Simulation summary

With harmonic transition-state theory on r²SCAN+rVV10//rev-vdW-DF2, we obtain for the reaction Si(CH3)3(N(C(CH3)(NCH3))(CH3))* → Si(CH3)2(N(C(CH3)(NCH3))(CH3))* + CH3* on Ni(111) (remark: the same calculation in rev-vdW-DF2 missed its lab check on barriers) a log₁₀ of the forward rate constant kf (s⁻¹) at 200 °C of 3.3, a log₁₀ of the forward rate constant kf (s⁻¹) at 300 °C of 4.9, a log₁₀ of the forward rate constant kf (s⁻¹) at 400 °C of 6.0, a log10 of the backward rate constant in site⁻¹ s⁻¹ at 300 °C and unit coverages of -2.9 and a base-10 logarithm of the reactive sticking coefficient at 300 °C of -0.6.

Calculations on [TiO(C₂H₄NO₂)(OH)₃(H₂O)]²⁻(aq) + C₂H₅NO₂(aq) ⇌ [TiO(C₂H₄NO₂)₂(OH)₂]²⁻(aq) + 2 H₂O (ligand, in any protonation state: glycinate) with DLPNO-CCSD(T)/CBS//B3LYP-D4 plus ωB97M-V/SMD solvation with no outer waters (remark: not checked against measurements, and ωB97M-V/SMD's mean absolute error on binding constants is 9.3 log units) yield a logarithm of the equilibrium constant (log_10 K) at 25 °C of 9.6.

With r²SCAN-D4//ωB97X-D3(BJ), we obtain for the homogeneous gas reaction in which WH₂Cl₄ and AlH₃ swap ligands to yield WH₃Cl₃ and AlH₂Cl (remark: not checked against measurements) a ΔH_rxn at 298 K of -113.0 kJ/mol.

Calculations on the Hᵢ-Sn_Hf complex in baddeleyite-type hafnium dioxide (net spin moment: 1 μB for charge 0, 0 μB for charge -1, metastable defect configuration for charge 0) with HISS (remark: one charge is never the lowest (negative U); it has rearranged away from the named sites; such values missed their lab check) yield a vertical emission energy for radiative electron capture at charge state 0 of 1.30 eV and an E_abs for electron photoemission to the conduction band from q = -1 (vertical) of 5.16 eV.